Simulation summary

With DFT (PBEsol), we obtain for KHf2N3 (P-3m1) a bulk modulus K of 143 GPa.